[r2SCAN] tetragonal Rb2UO4 (I4/mmm, No. 139), neutral rubidium self-interstitial, 35-atom host supercell: net spin moment of the cell = 1.001 μB, largest spin moment on one atom = 0.239 μB